With PBE, we obtain for BaPbTi2O6 in Pmm2 (in the SrPbTi2O6 lattice) a total (electronic + ionic) dielectric constant of 31.
Calculations on ordered MgS0.5Se0.5 in P-4m2 (uniaxial strain ε = -1% along [110]) with PBEsol yield a total (electronic + ionic) dielectric constant of 7.
With PBE, we obtain for MgCd2STe2 in Imm2 (remark: doubtful) a total (electronic + ionic) dielectric constant of 11.
With PBE+D3(BJ), we obtain for SnSSe in P63mc (+0.8% biaxial strain in the (0001) plane) (remark: doubtful) a total (electronic + ionic) dielectric constant of 19.